Simulation summary

C12H24Br2CaN6O7 in C2, monoclinic / r2SCAN / powder SHG coefficient: 0.32 pm/V / largest second-harmonic generation d coefficient for all-parallel polarisations: 0.58 pm/V / Miller's delta: 0.080 pm/V